First-principles data

Formula; Case; Theory; Remark; Isotropic hyperfine parameter a for ²⁷Al [MHz]; b(²⁷Al) = (A_∥ − A_iso)/2 [MHz]
corundum (aluminium oxide); point defect Fe_{Al}, charge -1, spin 2, about C1 symmetry, nucleus: Al with 6 O at 1.86 to 1.98 Å, 3.43 Å from the atom with the most spin; DFT-HSE06; the isotropic part lacks core polarization; 1.89; 0.60
aluminium nitride; point defect V_{N}, charge 0, spin 1/2, about Cs symmetry, nucleus: Al with 4 N at 1.88 to 1.89 Å, 3.05 Å from the atom with the most spin; r2SCAN on HSE06 geometries; the isotropic part lacks core polarization; 22.1; 1.78